Simulation summary

Within PBEsol, Co4IrTa in F-43m, cubic is found to have a cell length a of 6.579 Å, a density ρ of 14.20 g cm⁻³, an average distance from each atom to its closest neighbor of 2.452 Å, a minimum first-shell coordination distance d_min of Co of 2.314 Å and a first-shell Co bond distance (max.) of 2.338 Å.
Within HSE06, CaIrO3-type Al2O3 in Cmcm, orthorhombic (external pressure of 6 GPa) is found to have a cell length a of 2.633 Å, a unit cell dimension b of 8.771 Å, a c of 6.859 Å, a density ρ of 4.276 g cm⁻³, an average distance from each atom to its closest neighbor of 1.853 Å and a minimum first-shell coordination distance d_min of Al of 1.853 Å. As measured, Al2O3 (corundum, R-3c) at ambient pressure has a density of 4 g/cm³ (ruby).
NbTiN2 in P4/mmm, tetragonal (under biaxial strain of +0.8% in the (001) plane) was studied in r²SCAN, where its cell length a equals 3.096 Å, its c equals 4.303 Å, its density ρ equals 6.797 g cm⁻³, its average distance from each atom to its closest neighbor equals 2.152 Å, its minimum first-shell coordination distance d_min of Ti equals 2.152 Å and its first-shell Ti bond distance (max.) equals 2.189 Å.
Within r2SCAN+rVV10, SnTiZrHfS8 in P2/m, monoclinic is found to have a cell length a of 6.255 Å, a unit cell dimension b of 3.595 Å, a c of 11.72 Å, a density ρ of 4.366 g cm⁻³, an average distance from each atom to its closest neighbor of 2.504 Å and a cell angle beta (conventional cell) of 90.59 deg.
Ta7Ti in P4/mmm, tetragonal (uniaxial strain ∥ [001]: +1%) was studied in r²SCAN, where its cell length a equals 4.659 Å, its c equals 6.645 Å, its density ρ equals 15.14 g cm⁻³, its average distance from each atom to its closest neighbor equals 2.857 Å, its minimum first-shell coordination distance d_min of Ti equals 2.868 Å and its first-shell Ti bond distance (max.) equals 2.868 Å.
Within PBEsol, Fe3VTa2 in R-3m, rhombohedral (magnetic configuration: parallel) is found to have a cell length a of 4.864 Å, a c of 11.32 Å, a density ρ of 12.46 g cm⁻³ and an average distance from each atom to its closest neighbor of 2.480 Å.
In2AsP in P4/mmm, tetragonal was studied in r²SCAN, where its cell length a equals 3.949 Å, its c equals 5.622 Å, its density ρ equals 6.356 g cm⁻³, its average distance from each atom to its closest neighbor equals 2.792 Å, its minimum first-shell coordination distance d_min of P equals 2.792 Å and its first-shell P bond distance (max.) equals 2.811 Å.
Zn3Hg2Se5 in R3m, rhombohedral was studied in r²SCAN, where its cell length a equals 4.134 Å, its c equals 51.39 Å, its density ρ equals 6.498 g cm⁻³ and its average distance from each atom to its closest neighbor equals 2.508 Å.
Rh2Ni3 in Immm (-1.5% biaxial strain in the (001) plane) was studied in PBEsol, where its cell length a equals 2.562 Å, its unit cell dimension b equals 3.458 Å, its c equals 13.02 Å, its density ρ equals 11.00 g cm⁻³, its average distance from each atom to its closest neighbor equals 2.506 Å and its minimum first-shell coordination distance d_min of Ni equals 2.479 Å.
Within HSE06, Li2ThBi2 in P-3m1 (at 3 GPa) is found to have a cell length a of 4.538 Å, a c of 7.398 Å, a density ρ of 8.354 g cm⁻³, an average distance from each atom to its closest neighbor of 2.861 Å, a minimum first-shell coordination distance d_min of Li of 2.776 Å and a first-shell Li bond distance (max.) of 3.230 Å.
hexagonal WN in P-6m2, hexagonal (uniaxial strain ∥ [0001]: +3%) was studied in r²SCAN, where its cell length a equals 2.828 Å, its c equals 2.975 Å, its density ρ equals 15.95 g cm⁻³, its average distance from each atom to its closest neighbor equals 2.208 Å, its minimum first-shell coordination distance d_min of W equals 2.208 Å and its first-shell W bond distance (max.) equals 2.208 Å. When WN (hexagonal, WC type (Bh), P-6m2) is measured, a = 2.893, c = 2.826 Å (possibly oxygen-containing). When unstrained WN (hexagonal, P-6m2) is measured, the density is 15940 kg/m³.
Within r²SCAN, Al6Co5 in Immm, orthorhombic (uniaxial strain ∥ [100]: -0.8%) is found to have a cell length a of 3.970 Å, a unit cell dimension b of 5.576 Å, a c of 11.99 Å, a density ρ of 5.710 g cm⁻³, an average distance from each atom to its closest neighbor of 2.421 Å and a minimum first-shell coordination distance d_min of Al of 2.407 Å.
Within HSE06, SrLi2GeSe4 in I-42m, tetragonal (external pressure of 2 GPa) is found to have a cell length a of 6.812 Å, a c of 7.926 Å, a density ρ of 4.424 g cm⁻³, an average distance from each atom to its closest neighbor of 2.495 Å, a minimum first-shell coordination distance d_min of Sr of 3.186 Å and a first-shell Sr bond distance (max.) of 3.259 Å.
Within r²SCAN, ZrSc4O in C2/c, monoclinic is found to have a cell length a of 14.33 Å, a unit cell dimension b of 5.696 Å, a c of 6.076 Å, a density ρ of 3.982 g cm⁻³, an average distance from each atom to its closest neighbor of 2.389 Å and a cell angle beta (conventional cell) of 105.1 deg.
Within HSE06, Ga4InP3Sb2 in Imm2, orthorhombic (uniaxial strain ∥ [001]: +0.8%) is found to have a cell length a of 4.080 Å, a unit cell dimension b of 4.104 Å, a c of 29.43 Å, a density ρ of 4.921 g cm⁻³, an average distance from each atom to its closest neighbor of 2.473 Å and a minimum first-shell coordination distance d_min of In of 2.553 Å.
Within r²SCAN, Lu2BaO4 in Fd-3m, cubic is found to have a cell length a of 9.806 Å, a density ρ of 7.766 g cm⁻³ and an average distance from each atom to its closest neighbor of 2.294 Å.
CuAgO2 in P21/c, monoclinic was studied in r²SCAN, where its cell length a equals 5.825 Å, its unit cell dimension b equals 3.269 Å, its c equals 5.120 Å, its density ρ equals 7.300 g cm⁻³, its average distance from each atom to its closest neighbor equals 1.933 Å and its cell angle beta (conventional cell) equals 108.4 deg.
Within HSE06, Cs6OSe2 in P-3m1, trigonal (external pressure of 0.5 GPa) is found to have a cell length a of 8.004 Å, a c of 6.178 Å, a density ρ of 4.706 g cm⁻³, an average distance from each atom to its closest neighbor of 3.013 Å, a minimum first-shell coordination distance d_min of Cs of 2.827 Å and a first-shell Cs bond distance (max.) of 2.827 Å.
GaCo3Fe2 in P-3m1, trigonal was studied in PBEsol, where its cell length a equals 3.973 Å, its c equals 9.754 Å, its density ρ equals 8.922 g cm⁻³ and its average distance from each atom to its closest neighbor equals 2.414 Å.
Within r2SCAN+rVV10, MoW2S4Se2 in P-6m2, hexagonal is found to have a cell length a of 3.214 Å, a c of 19.65 Å, a density ρ of 7.086 g cm⁻³ and an average distance from each atom to its closest neighbor of 2.449 Å.
AlSrB2O6 in R-3, rhombohedral was studied in r²SCAN, where its cell length a equals 4.889 Å, its c equals 15.73 Å, its density ρ equals 3.554 g cm⁻³, its average distance from each atom to its closest neighbor equals 1.544 Å, its minimum first-shell coordination distance d_min of Sr equals 2.657 Å and its first-shell Sr bond distance (max.) equals 2.657 Å.
Within HSE06, BiCu2YO2Se2 in Cmm2, orthorhombic (P4mm site ordering) is found to have a cell length a of 3.890 Å, a c of 8.896 Å, a density ρ of 7.586 g cm⁻³ and an average distance from each atom to its closest neighbor of 2.384 Å.
Within r²SCAN, Sn3Ge2Si7 in P3m1, trigonal (under biaxial strain of -1% in the (11-20) plane) is found to have a cell length a of 4.052 Å, a c of 19.80 Å, a density ρ of 4.086 g cm⁻³, an average distance from each atom to its closest neighbor of 2.416 Å, a minimum first-shell coordination distance d_min of Si of 2.326 Å and a first-shell Si bond distance (max.) of 2.584 Å.
Al2In3PSb4 in C2, monoclinic (under biaxial strain of +3% in the (001) plane) was studied in HSE06, where its cell length a equals 14.30 Å, its unit cell dimension b equals 6.438 Å, its c equals 9.791 Å, its density ρ equals 4.830 g cm⁻³, its average distance from each atom to its closest neighbor equals 2.621 Å and its minimum first-shell coordination distance d_min of Sb equals 2.696 Å.
Within HSE06, Cs3H2F in Fmmm, orthorhombic is found to have a cell length a of 4.431 Å, a c of 18.78 Å, a density ρ of 3.781 g cm⁻³ and an average distance from each atom to its closest neighbor of 3.083 Å.
MgCdHg2Se4 in P-1 (+1.2% biaxial strain in the (010) plane) was studied in r²SCAN, where its cell length a equals 4.679 Å, its unit cell dimension b equals 6.997 Å, its c equals 13.61 Å, its density ρ equals 6.499 g cm⁻³, its average distance from each atom to its closest neighbor equals 2.530 Å and its minimum first-shell coordination distance d_min of Hg equals 2.494 Å.
Within r2SCAN+rVV10, SnVTa2Se8 in P3m1, trigonal (uniaxial strain ∥ [11-20]: -2%) is found to have a cell length a of 3.575 Å, a c of 25.19 Å, a density ρ of 7.023 g cm⁻³, an average distance from each atom to its closest neighbor of 2.590 Å, a minimum first-shell coordination distance d_min of Sn of 2.637 Å and a first-shell Sn bond distance (max.) of 2.654 Å.
Within r²SCAN, W2S3 in P21/m is found to have a cell length a of 6.127 Å, a unit cell dimension b of 3.214 Å, a c of 8.682 Å, a density ρ of 9.239 g cm⁻³, an average distance from each atom to its closest neighbor of 2.399 Å and a cell angle beta (conventional cell) of 102.8 deg.
Ir2NiCu2Al5 in Cm (-3% biaxial strain in the (010) plane) was studied in r²SCAN, where its cell length a equals 11.61 Å, its unit cell dimension b equals 4.211 Å, its c equals 6.673 Å, its density ρ equals 8.593 g cm⁻³, its average distance from each atom to its closest neighbor equals 2.408 Å and its minimum first-shell coordination distance d_min of Cu equals 2.392 Å.
Within r²SCAN, Pd3Sc2Y in P4/mmm, tetragonal (external pressure of 2.5 GPa) is found to have a cell length a of 3.319 Å, a c of 10.16 Å, a density ρ of 7.391 g cm⁻³, an average distance from each atom to its closest neighbor of 2.850 Å, a minimum first-shell coordination distance d_min of Sc of 2.802 Å and a first-shell Sc bond distance (max.) of 2.856 Å.
FeCo2InN in P4/mmm was studied in PBEsol, where its cell length a equals 3.797 Å, its c equals 3.808 Å, its density ρ equals 9.151 g cm⁻³ and its average distance from each atom to its closest neighbor equals 2.057 Å.
TiCo5Al4 in P4/mmm was studied in PBEsol, where its cell length a equals 2.869 Å, its c equals 14.04 Å, its density ρ equals 6.471 g cm⁻³ and its average distance from each atom to its closest neighbor equals 2.458 Å.